DFT results

Within PBEsol, a neutral As vacancy in Ga3AlP2As2 [Fmm2] (32-atom cell, from the pure elements) is found to have a defect formation energy of 3.23 eV.

Neutral tantalum on the molybdenum site in Co12Mo2TaTi [P-6m2] (48-atom cell, from the pure elements) was studied in PET-OMat-S (machine-learned potential), where its defect formation energy equals -0.66 eV.

Neutral zinc on the molybdenum site in MoPd6Zn [P4/mmm] (32-atom cell, from the pure elements) was studied in PET-OMat-S (machine-learned potential), where its defect formation energy equals -1.07 eV.

A neutral missing iron atom in FeRuTe4 [P2/m] (24-atom cell, from the pure elements) was studied in WC (remark: doubtful: it includes the strain energy of another functional's geometry), where its defect formation energy equals 1.58 eV.

A neutral missing magnesium atom in Ag2CuMg [I-4m2] (36-atom cell, from the pure elements) was studied in HSE06 (remark: doubtful: it includes the strain energy of another functional's geometry), where its defect formation energy equals 1.53 eV.

Within MS-PBEl, a neutral missing aluminum atom in AlHf5Sn2 [C2/c] (32-atom cell, from the pure elements) (remark: doubtful: it includes the strain energy of another functional's geometry) is found to have a defect formation energy of 3.68 eV.

Within HSE06, neutral palladium on the magnesium site in BiMg2Pd [P4/mmm] (32-atom cell, from the pure elements) (remark: doubtful: it includes the strain energy of another functional's geometry) is found to have a defect formation energy of -0.19 eV.

Within r²SCAN, a neutral Rh-on-Ce antisite in Ce4Rh12Si [Im-3m] (34-atom cell, from the pure elements) is found to have a defect formation energy of 3.95 eV.

Within HSE06, neutral tellurium on the germanium site (site 2 of 3) in Ge3Sb2Se2Te4 [Cm] (33-atom cell, from the pure elements) (remark: doubtful: it includes the strain energy of another functional's geometry) is found to have a defect formation energy of 0.87 eV.

Within rMS-RPBEl, a neutral missing selenium atom (site 5 of 5) in Hf2Se5Te3Zr2 [P3m1] (36-atom cell, from the pure elements) (remark: doubtful: it includes the strain energy of another functional's geometry) is found to have a defect formation energy of 3.34 eV.

Within LDA, a neutral missing barium atom (site 1 of 2) in Ba3Fe2NbO9 [P-3m1] (30-atom cell, from the pure elements) (remark: doubtful: it includes the strain energy of another functional's geometry) is found to have a defect formation energy of 8.56 eV.

Within r²SCAN, a neutral missing gold atom in AuNi3O [Pm-3m] (35-atom cell, from the pure elements) is found to have a defect formation energy of 1.92 eV.

A neutral missing sulfur atom in GaInSSe [Pmn2_1] (32-atom cell, from the pure elements) was studied in HSE06 (remark: doubtful: it includes the strain energy of another functional's geometry), where its defect formation energy equals 2.40 eV.

Within OFR2, a neutral missing scandium atom in Ag3Sc2 [I4/mmm] (25-atom cell, Sc-rich) (remark: doubtful: it includes the strain energy of another functional's geometry) is found to have a defect formation energy of 2.28 eV.

A neutral missing calcium atom in As3CaSrZn2 [P-1] (28-atom cell, from the pure elements) was studied in r²SCAN, where its defect formation energy equals 4.01 eV.

Within r²SCAN, a neutral missing silver atom in Ag2Ba8PtRh [P2/m] (24-atom cell, from the pure elements) is found to have a defect formation energy of 0.32 eV.

Within MS2, a neutral In-on-Sc antisite in Y3Sc2InN6 [P2/m] (24-atom cell, from the pure elements) (remark: doubtful: it includes the strain energy of another functional's geometry) is found to have a defect formation energy of 4.24 eV.

A neutral missing barium atom in AgBaSn [P4/nmm] (24-atom cell, from the pure elements) was studied in PET-MAD-S 1.6 (machine-learned potential), where its defect formation energy equals 2.99 eV.

Neutral selenium on the tellurium site (site 3 of 6) in Bi4Sb2Se3Te6 [P3m1] (60-atom cell, from the pure elements) was studied in SCAN (remark: doubtful: it includes the strain energy of another functional's geometry), where its defect formation energy equals -0.11 eV.

A neutral missing selenium atom (site 1 of 2) in BiInSe2 [R3m] (28-atom cell, from the pure elements) was studied in WC (remark: doubtful: it includes the strain energy of another functional's geometry), where its defect formation energy equals 2.02 eV.

Neutral vanadium on the chromium site (site 3 of 3) in Cr5V3 [Cmmm] (32-atom cell, V-rich) was studied in PBEsol, where its defect formation energy equals 0.00 eV.

A neutral missing nickel atom (next to 4 Fe, 4 Ni and 4 Pt) in Fe4Ni5Pt3 [P4/mmm] (48-atom cell, from the pure elements) was studied in PBEsol, where its defect formation energy equals 1.78 eV.

Within MS1, neutral aluminum on the silicon site in Al2LaSi2 [P-3m1] (45-atom cell, from the pure elements) (remark: doubtful: it includes the strain energy of another functional's geometry) is found to have a defect formation energy of 0.65 eV.

Neutral palladium on the gold site in Au2Pd3Pt [P4/mmm] (24-atom cell, from the pure elements) was studied in PBEsol, where its defect formation energy equals 0.11 eV.

A neutral N vacancy (site 5 of 6) in Zr2Ti3CrN6 [Amm2] (24-atom cell, from the pure elements) was studied in PBEsol, where its defect formation energy equals 2.69 eV.

Within PET-OMAD-S (machine-learned potential), a neutral missing silver atom (next to 12 Ag) in Ag7Cu [Cmmm] (32-atom cell, Ag-rich) is found to have a defect formation energy of 0.93 eV.

A neutral missing yttrium atom (next to 3 Sc and 9 Y) in Sc2Y3 [R-3m] (35-atom cell, Y-rich) was studied in MACE-MPA-0 (machine-learned potential), where its defect formation energy equals 1.59 eV.

A neutral missing copper atom (site 4 of 5) in AuCu7Sn8 [P2/m] (32-atom cell, from the pure elements) was studied in PBEsol, where its defect formation energy equals 0.52 eV.

Within PET-OMat-S (machine-learned potential), a neutral Cl vacancy (4-fold site) in Tl3CoCl5 [I4/mcm] (36-atom cell, from the pure elements) is found to have a defect formation energy of 1.69 eV.

A neutral missing gallium atom (site 1 of 4) in As4Ga4InN [R3m] (40-atom cell, from the pure elements) was studied in r2SCAN+D4 (remark: doubtful: it includes the strain energy of another functional's geometry), where its defect formation energy equals 3.46 eV.

A neutral missing antimony atom (site 1 of 2) in As2B5PSb2 [Imm2] (50-atom cell, from the pure elements) was studied in LDA (remark: doubtful: it includes the strain energy of another functional's geometry), where its defect formation energy equals 5.10 eV.

A neutral missing potassium atom in CuKS [P6_3/mmc] (24-atom cell, from the pure elements) was studied in HSE06 (remark: doubtful: it includes the strain energy of another functional's geometry), where its defect formation energy equals 1.97 eV.